DFT results

Within r²SCAN, an O atom (bonded to 2 Ga and 1 Zn; 3.83 Å from the defect) at an O vacancy holding one H (charge -1; as H on metal; the missing O was bonded to 2 Ga and 1 Zn; nearest metals Ga at 1.6 Å, Zn at 1.6 Å, Ga at 1.9 Å, Zn at 3.6 Å and Ga at 3.8 Å) in InGaZnO4 with an amorphous structure (remark: such values missed their lab check; a learned potential made the glass; metals trap two of the electrons, and in HSE06 such forms are almost never as stable as charge +1; includes a lasting rearrangement of the glass) is found to have a quadrupole coupling C_Q of ¹⁷O of 4.60 MHz and a field-gradient asymmetry η of 0.70.

An O atom (bonded to 2 Si at 1.57 to 1.74 Å with an angle of 154°; 3.5 Å from the defect's centre; 4.7 Å into the amorphous SiO2 from the interface) at an O dangling bond (backed by one Si) (charge -1; 3.1 Å into the amorphous SiO2 from the interface) in a stack of model 4 of the SiO2/Si(001) interface was studied in PBEsol ΔSCF on HSE06 geometries (remark: atoms' shifts narrowly missed their lab check; one small model of the interface), where its core-level O 1s binding-energy shift (relative to the same atom without the defect) equals -2.14 eV, its initial-state part of the O 1s shift (relative to the same atom without the defect) equals -1.99 eV and its final-state (screening) part of the O 1s shift (relative to the same atom without the defect) equals -0.15 eV.

the fourth transition state in the aqueous cleavage of the Si-O bond of Si(OSiH3)F2-OSiH3 (a cluster model of SiO2) by water (helped by acetic acid) (3 further explicit waters, etchant at 1 mol/L, associative path; at this point: Si-O breaks) was studied in ωB97M-V/SMD//B3LYP-D4, where its Si-O Wiberg bond order (bond to the leaving group) equals 0.20, its intrinsic atomic orbital charge on the central Si equals 2.01 e and its intrinsic atomic orbital charge on the leaving O equals -0.88 e.

Within HSE, a C-centred dangling bond with Si₃ back-bonds near the nitrogen-incorporated SiO2/4H-SiC polar-face interfaces (0.9 Å into the 4H-SiC from interface 2, the C face, (000-1), of 4H-SiC against nitrided SiO2, total charge 0, reaction: C• + H2 → C-H + H) (remark: one path at one site in one model; this method missed its lab check) is found to have an energy of the initial state relative to the neutral dangling bond alone and H2 in the gas of 0.69 eV, an energy of the transition state relative to the neutral dangling bond alone and H2 in the gas of 0.82 eV, an energy of the final state relative to the neutral dangling bond alone and H2 in the gas of 0.69 eV and a reaction energy from separated reactants to separated products of 0.21 eV.

Within r2SCAN-D4/SMD//B3LYP-D4 with no outer waters and a literature proton hydration energy, the aqueous ligand substitution [MoOCl(OH)2(H2O)2] + H⁺ + Cl⁻ → [MoOCl2(OH)(H2O)2] + H2O (remark: not checked against measurements, and ωB97M-V/SMD's mean absolute error on binding constants is 8.1 log units) is found to have a log10 of the equilibrium constant at 25 °C of 6.3.

Within GGA-PBEsol, the Si vacancy on the Si termination of C40-phase NbSi2(10-10) (top atoms rearranged into the most stable geometry found in the bulk-terminated surface cell) (remark: the same calculation in r2SCAN missed its lab check on pure metals' adatoms) is found to have a migration barrier (along [010]) of 1.04 eV, an activation energy of diffusion, formation plus migration (along [010], stoichiometric crystal at 300 °C) of 1.24 eV, a migration barrier (across [010]) of 2.42 eV and an activation energy of diffusion, formation plus migration (across [010], stoichiometric crystal at 300 °C) of 2.61 eV.

SiMe3Cl adsorbed on bare bixbyite Y2O3(111) (coverage 0.52 per nm², intact) was studied in r2SCAN+rVV10 (remark: at best metastable, as a reacted form is lower in r2SCAN+rVV10), where its net Bader charge on the adsorbate equals -0.02 e and its vacuum level shift on adsorption equals -0.53 eV.

The reaction AlMe2(OiPr) → AlMe(OiPr)* + Me* (AlMe2(OiPr) = isopropoxodimethylaluminium) at a full inhibitor layer of butanethiol (bound by BuSH → C4H9S* + ½ H2; 5.7 per nm²) on bare Ru(0001) (1.57 nm² cell) was studied in r2SCAN+rVV10 (remark: an unconfirmed saddle; the inhibitors move aside, over an unknown barrier), where its Bader charge of the reacting Al atom at the transition state equals 2.34 e and its Bader charge of the reacting C atom at the transition state equals -0.36 e.

Within rev-vdW-DF2, the reaction Si(CH3)2(OCH(CH2N(CH3)2)(CH3))* → Si(CH3)(OCH(CH2N(CH3)2)(CH3))* + CH3* on Cu(111) is found to have a Si-C distance in the transition state (breaking bond) of 2.87 Å, a magnitude of the transition state's imaginary frequency (rigid slab) of 92 cm-1, a net Bader charge on the adsorbate in the transition state of 0.01 e and a zero-point correction to the forward barrier of -0.08 eV.

A Ge-on-Al substitution in α-Al2O3 in R-3c (charge 0, spin 1/2, about C3 symmetry, nucleus: Al with 6 O at 1.84 to 1.98 Å, 2.85 Å from the atom with the most spin, mean of 3 alike) was studied in HSE (remark: this charge is never the stable one; the isotropic part lacks core polarization), where its isotropic ²⁷Al hyperfine coupling a equals -4.32 MHz and its axial ²⁷Al hyperfine coupling b (A∥ = a + 2b) equals 0.46 MHz.

an isolated Mo adatom on clean Ta-terminated θ-TaN(0001) was studied in RPBE (remark: the same calculation in r2SCAN+rVV10 missed its lab check on metal adatoms), where its adsorption energy from the free atom (negative if bound) equals -4.762 eV.

The reaction Si-N + HCl → Si-Cl + H-N of one molecule with one Si-N bond in amorphous SiOCN with 11% H (modelled as Si40O40N18C10H14) (lowest found in a search over such bonds) was studied in r2SCAN+rVV10 (remark: barely checked against measurements; the glass is a bond-switching model; probably about 0.2 eV too low, to judge by coupled cluster on molecules; the attacked bond doesn't fully break), where its transition-state energy (relative to the free gas and the empty glass) equals -0.48 eV.